| crystal | space group | system | functional | remark | result |
|---|---|---|---|---|---|
| CdMg2O3 | P-3m1 | - | AFQMC on cohesion (with the RPA's size correction) | - | AFQMC atomization energy per atom 4.45 eV per atom; relative correlation contribution to the cohesive energy 36.4 % |
| CoMgAs2O7 | C2 | - | r2SCAN+U | - | formation energy per atom -1.78 eV per atom |
| (201)-oriented InMgCuTe3 surface | Cm | - | r2SCAN+rVV10 | may be polar | surface energy per unit area 0.50 J/m^2 |
| AlCo5 | P-62m | - | r2SCAN+DMFT at 600 K with a fixed double counting | - | spectral weight on magnetic ions normalised to the total at the poorer edge of the DMFT energy gap, assigned 0 if there is no gap or a broad band sets it 0.00 % |
| MnFe4Ga | P-1 | (01-1) surface | r²SCAN | - | WF 4.20 eV |
| alpha-Co2Si | - | - | r²SCAN | - | relative gain in the moments on expanding the lattice by 1% in volume 1.49 % |
| V2MgO5 | Cmcm | - | r2SCAN+U | - | G-modulus 42 GPa; elastic modulus (E) 111 GPa |
| GaSI | Pca21 | - | optB86b-vdW | - | net spin moment 0.00 μ_B/atom |
| Ba4AsBr5 | Immm | - | derived from diffusion Monte Carlo on cohesion (with LDA's fixed nodes) and from the RPA on formation and cohesion (on r2SCAN's orbitals) | - | amount by which the random phase approximation underestimates the cohesive energy 0.23 eV per atom |
| SnLi2F6 | P-31m | - | derived from the RPA on formation and cohesion (on r2SCAN's orbitals) | - | ΔEf per F atom (RPA) -4.41 eV |
| BeMg2N2 | I4/mmm | - | r²SCAN | - | ρ 2.68 g/cm^3; E_compound − E_competing phases 139 meV atom⁻¹; cohesive energy 4.29 eV per atom |
| Mg2BO3F | Pnma | - | diffusion Monte Carlo on cohesion (with LDA's fixed nodes, against r2SCAN+rVV10) | - | DMC correction to E_coh -0.17 eV per atom |